Computed values

| crystal | symmetry | system | functional | remark | result |
|---|---|---|---|---|---|
| Cd2Lu | P6/mmm | monocrystalline with (10-11) top facet, current flow in the plane of that facet and normal to [-12-10], zero surface specularity | PBEsol + a Boltzmann size-effect model | not checked against measurements; its bulk resistivity comes from a calculation that missed its lab check; the phonons aren't converged; the lattice has imaginary phonons at 295 K in one or more functionals | square-wire resistivity at 295 K (5 nm wide) 41.6 μΩ cm; square-wire resistivity at 295 K (10 nm wide) 28.3 μΩ cm; square-wire resistivity at 295 K (20 nm wide) 21.8 μΩ cm |
| α-molybdenum disilicide | I4/mmm | J ∥ [1-10] on (111), single crystal, Fuchs-Sondheimer-type diffuse surfaces with p = 0 | r2SCAN + a Boltzmann size-effect model | not checked against measurements; its bulk resistivity comes from a calculation that missed its lab check | square-wire resistivity at 295 K (5 nm wide) 94.0 μΩ cm; square-wire resistivity at 295 K (10 nm wide) 58.8 μΩ cm; square-wire resistivity at 295 K (20 nm wide) 39.6 μΩ cm |
| MoNi3 | Pmmn | (110) top surface, current in that plane and perpendicular to [001], single crystal with fully diffuse surfaces, with the a axis shorter than b | r2SCAN + a Boltzmann size-effect model | not checked against measurements; its bulk resistivity comes from a calculation that missed its lab check | square-wire resistivity at 295 K (5 nm wide) 40.7 μΩ cm; square-wire resistivity at 295 K (10 nm wide) 32.7 μΩ cm; square-wire resistivity at 295 K (20 nm wide) 28.4 μΩ cm |
| B2 ScAl | Pm-3m | (111) top surface, current along [10-1], single crystal with fully diffuse surfaces | r2SCAN + a Boltzmann size-effect model | not checked against measurements; its bulk resistivity comes from a calculation that missed its lab check | square-wire resistivity at 295 K (5 nm wide) 49.6 μΩ cm; square-wire resistivity at 295 K (10 nm wide) 32.2 μΩ cm; square-wire resistivity at 295 K (20 nm wide) 23.1 μΩ cm |
| BPd2 | Pnnm | Fuchs–Sondheimer p = 0, no grain-boundary scattering, averaged over orientations | PBEsol + a Boltzmann size-effect model | not checked against measurements; its bulk resistivity comes from a calculation that missed its lab check | square-wire resistivity at 295 K (5 nm wide) 44.0 μΩ cm; square-wire resistivity at 295 K (10 nm wide) 28.4 μΩ cm; square-wire resistivity at 295 K (20 nm wide) 20.5 μΩ cm; square-wire resistivity at 295 K (50 nm wide) 16.0 μΩ cm |
| B2CoMo2 | Immm | monocrystalline with (110) top facet, current flow in the plane of that facet and normal to [1-11], zero surface specularity | r2SCAN + a Boltzmann size-effect model | not checked against measurements; its bulk resistivity comes from a calculation that missed its lab check | square-wire resistivity at 295 K (5 nm wide) 42.4 μΩ cm; square-wire resistivity at 295 K (10 nm wide) 31.3 μΩ cm; square-wire resistivity at 295 K (20 nm wide) 25.9 μΩ cm |
| alpha′-Ag3In | - | Fuchs–Sondheimer p = 0, no grain-boundary scattering, averaged over orientations | PBEsol + a Boltzmann size-effect model | not checked against measurements; its bulk resistivity comes from a calculation that missed its lab check | square-wire resistivity at 295 K (5 nm wide) 23.0 μΩ cm; square-wire resistivity at 295 K (10 nm wide) 14.1 μΩ cm; square-wire resistivity at 295 K (20 nm wide) 9.46 μΩ cm; square-wire resistivity at 295 K (50 nm wide) 6.70 μΩ cm |
| AlNTi2 | P6_3/mmc | J ∥ [-12-10] on (10-11), single crystal, Fuchs-Sondheimer-type diffuse surfaces with p = 0 | r2SCAN + a Boltzmann size-effect model | not checked against measurements; its bulk resistivity comes from a calculation that missed its lab check | square-wire resistivity at 295 K (5 nm wide) 36.6 μΩ cm; square-wire resistivity at 295 K (10 nm wide) 26.0 μΩ cm; square-wire resistivity at 295 K (20 nm wide) 20.7 μΩ cm |
| Ni5Al3 | Cmmm | (010) top surface, current along [001], single crystal with fully diffuse surfaces, with the a axis shorter than b | r2SCAN + a Boltzmann size-effect model | not checked against measurements; its bulk resistivity comes from a calculation that missed its lab check | square-wire resistivity at 295 K (5 nm wide) 29.3 μΩ cm; square-wire resistivity at 295 K (10 nm wide) 20.4 μΩ cm; square-wire resistivity at 295 K (20 nm wide) 15.6 μΩ cm |
| CaP2Pd2 | I4/mmm | Fuchs–Sondheimer p = 0, no grain-boundary scattering, averaged over orientations | RPBE + a Boltzmann size-effect model | not checked against measurements; its bulk resistivity comes from a calculation that missed its lab check | square-wire resistivity at 295 K (5 nm wide) 56.6 μΩ cm; square-wire resistivity at 295 K (10 nm wide) 41.3 μΩ cm; square-wire resistivity at 295 K (20 nm wide) 33.6 μΩ cm; square-wire resistivity at 295 K (50 nm wide) 29.1 μΩ cm |
| AuGaLi2 | F-43m | Fuchs–Sondheimer p = 0, no grain-boundary scattering, averaged over orientations | r2SCAN + a Boltzmann size-effect model | not checked against measurements; its bulk resistivity comes from a calculation that missed its lab check | square-wire resistivity at 295 K (5 nm wide) 25.7 μΩ cm; square-wire resistivity at 295 K (10 nm wide) 17.0 μΩ cm; square-wire resistivity at 295 K (20 nm wide) 12.6 μΩ cm; square-wire resistivity at 295 K (50 nm wide) 10.0 μΩ cm |
| Pt2Si | I4/mmm | (100) top surface, current in that plane and perpendicular to [010], single crystal with fully diffuse surfaces | r2SCAN + a Boltzmann size-effect model | not checked against measurements; its bulk resistivity comes from a calculation that missed its lab check | square-wire resistivity at 295 K (5 nm wide) 15.0 μΩ cm; square-wire resistivity at 295 K (10 nm wide) 9.67 μΩ cm; square-wire resistivity at 295 K (20 nm wide) 6.72 μΩ cm |